Computed values

Calculations on TaSbSe5 (space group I4mm) with MS2 (remark: doubtful: it includes the strain energy of another functional's geometry) yield a formation energy per atom of 0.12 eV/atom.

With SevenNet-0 (machine-learned potential), we obtain for TiSiC2 (space group P63mc) a formation energy per atom of -0.27 eV/atom.

Calculations on orthorhombic BiCuO2 (space group Pnma, orthorhombic) with PBEsol yield a formation energy per atom of -0.77 eV/atom.

With PBE+U, we obtain for rhombohedral Pt2NiCa7O12 (space group R32, rhombohedral) a formation energy per atom of -2.54 eV/atom.